BaY2MnHPO2F2 in R3m | r²SCAN | shear modulus: 37 GPa | Young's modulus: 97 GPa
WMn$_{5}$Al$_{2}$ in No. 123 | r²SCAN | volume: 14.1 Å³ per atom
HfFeSi$_{3}$ in No. 20 | r²SCAN | energy of formation: -0.47 eV per atom
Ga$_{2}$TaO$_{3}$ in No. 1 | r²SCAN | volume: 13.9 Å³ per atom
NaAl$_{2}$Sb$_{2}$O$_{6}$F in No. 155 | r²SCAN | net moment: 0.00 μB per atom
Ca$_{3}$Ru in No. 167 | r²SCAN | volume: 32.9 Å³ per atom
GaMoO$_{4}$ in No. 12 | HSE | calculated band gap: 1.86 eV
Mn$_{4}$OsIr$_{2}$Ga(111) in No. 123 | r²SCAN | work function: 4.36 eV